DFT results

According to r²SCAN, Zr2TiCu [P4/mmm] has a width of hyperbolic range of 0.00 eV and a mean interband ε2 from 800 to 2500 nm of 53.
At the r²SCAN+U level, Ca2MnTaO6 [P21/c] shows a mean Bader charge (Ca) of 1.61 e, a mean Bader charge (Mn) of 1.87 e, a mean Bader charge (Ta) of 2.97 e and a mean Bader charge (O) of -1.34 e.
According to r²SCAN, CaCo2Zn [R3m] has a reflectance (450 nm) of 51 %, a reflectance (550 nm) of 51 %, a reflectance (633 nm) of 47 % and a reflectance (650 nm) of 47 %.
At the r²SCAN level, Y3Cu4Ga2 [C2/m] shows a field gradient Vzz (Ga) of 9.16 ×10²¹ V/m², a field gradient's asymmetry (Ga) of 0.28, a quadrupole coupling size (Ga) of 37.9 MHz and a highest NQR line (Ga) of 19.2 MHz.
According to r²SCAN, Li3Ce2ScSe6 [C2/m] has a nearest neighbours (Li–Se) of 2.71 Å, a nearest neighbours (Sc–Se) of 2.75 Å and a nearest neighbours (Ce–Se) of 2.95 Å.
At the r²SCAN level, Li2BeCl4 [Pnma] shows a distance to the next valence band of 0.00 eV.
At the r²SCAN level, LaYIr [C2/m] shows an electrons per atom (filled shells, Ir 5d) of 8.0 and a band centre from the Fermi level (filled shells, Ir 5d) of -2.69 eV.
At the r²SCAN level, ZrNi5Pt6 [Cmmm] shows a net moment of 0.4 μB per atom.
According to r²SCAN+U shifted to the HSE06 gap, BiMg30NiO32 [Pmmm] has a refractive index at 589 nm (along a) of 1.79, a refractive index at 589 nm (along b) of 1.80 and a refractive index at 589 nm (along c) of 1.80.
According to r²SCAN, TlCoCrSe3 [P21/m] has a nearest neighbours (Co–Se) of 2.36 Å, a nearest neighbours (Cr–Se) of 2.50 Å and a nearest neighbours (Tl–Se) of 3.24 Å.
At the r²SCAN level, Mg2FeGe2 [C2/m] shows a states at the Fermi level of 0.31 per eV per atom.
According to r²SCAN, TiGaAl4 [Cmc21] has a nearest neighbours (Ga–Al) of 2.72 Å, a nearest neighbours (Ti–Al) of 2.75 Å and a nearest neighbours (Al–Al) of 2.79 Å.